{"formula": "Bi2Te3-type In2Te3", "sg": "R-3m", "case": "+2.4% uniaxial strain along [0001]", "xc": "r2SCAN+D3(BJ)", "remark": "without LO-TO splitting", "maximum zone-center phonon frequency (no LO-TO splitting) [cm-1]": 158}
{"formula": "HfVZn", "sg": "P4/nmm", "xc": "PET-OMat-S (machine-learned potential)", "remark": "without LO-TO splitting", "maximum zone-center phonon frequency (no LO-TO splitting) [cm-1]": 246}
{"formula": "Cs₃Ag₂Br", "sg": "P4/mmm", "case": "fixed Cs₃Ag₂I cell", "xc": "rev-vdW-DF2", "minimum optical phonon frequency ω_min at the Γ point (imaginary modes negative) [cm-1]": 28.51}
{"formula": "ordered Cs₀.₄Li₀.₆H", "sg": "C2/m", "xc": "PBEsol", "theoretical smallest direct gap [eV]": 2.993}
{"formula": "ordered Mg₀.₂₅Zn₀.₇₅Se₀.₇₅Te₀.₂₅", "sg": "P3m1", "xc": "PET-MAD-S 1.6 (machine-learned potential)", "bulk modulus [GPa]": 53}
{"formula": "beta-Co₂As₂O₇", "xc": "HSE06", "length of lattice vector a [Å]": 6.577, "b lattice parameter [Å]": 8.551, "c [Å]": 4.793, "volumetric mass density [g/cm³]": 4.791, "average distance from each atom to its closest neighbor [Å]": 1.749, "conventional unit-cell parameter β [deg]": 102.5}
{"formula": "layered LiNbO₂", "case": "+2.4% equibiaxial strain in (112̄0)", "xc": "r2SCAN", "elastic strain energy [meV/atom]": 11.36, "mean biaxial stress (tension positive) [GPa]": 7.998}
{"formula": "ordered Cs₀.₅Rb₀.₅AuO₂", "sg": "Amm2", "case": "at p = 2 GPa", "xc": "SevenNet-0 (machine-learned potential)", "average volume per atom [A^3/atom]": 22.4}
{"formula": "LaCuO3", "sg": "R-3c", "case": "+2.4% uniaxial strain along [0001], other dimensions held", "xc": "LDA", "theoretical bandgap energy [eV]": 0.00}
{"formula": "LiHSe", "sg": "R3m", "xc": "r2SCAN", "remark": "doubtful: it relaxed to a cell whose proportions differ from the given one's by over 8%", "formation enthalpy [eV per atom]": -0.67}
{"formula": "TiTaCr₄", "sg": "F4̄3m", "case": "+2% equibiaxial strain in (110)", "xc": "r2SCAN+rVV10", "average DOS within approximately ±0.2 eV of the Fermi level [states/eV per atom]": 0.575, "elastic strain energy [meV/atom]": 12.20, "mean biaxial stress (tension positive) [GPa]": 7.104}
{"formula": "ordered Mg₀.₂₅Cd₀.₅Zn₀.₂₅O", "sg": "R3m", "xc": "HSE06", "theoretical bandgap energy [eV]": 1.55}
{"formula": "CaTiIr2Ge", "sg": "I-4m2", "xc": "optB88-vdW", "average volume per atom [A^3/atom]": 18.9}
{"formula": "BaAsH", "sg": "R3m", "xc": "PET-MAD-S 1.6 (machine-learned potential)", "remark": "without LO-TO splitting", "maximum zone-center phonon frequency (no LO-TO splitting) [cm-1]": 2029}
{"formula": "Be₃Zn₃Te₄Se₂", "sg": "P1", "xc": "PBEsol", "remark": "doubtful: it relaxed to a cell whose proportions differ from the given one's by over 8%", "hole eff. mass (directional harmonic avg.) [m_e]": 0.289, "Hill shear modulus [GPa]": 32.36, "Hill Young's modulus EH [GPa]": 82.13, "maximum phonon frequency at Γ (simulation cell) [cm-1]": 478.5, "mixing energy relative to BeZnTe₂ and BeZnSe₂ in the R3m structure [meV/atom]": 15.34, "Poisson's ratio (Voigt–Reuss–Hill average)": 0.269}
{"formula": "CaLa₂Al₂", "sg": "Cmmm", "xc": "PBEsol", "average volume per atom [A^3/atom]": 30.8}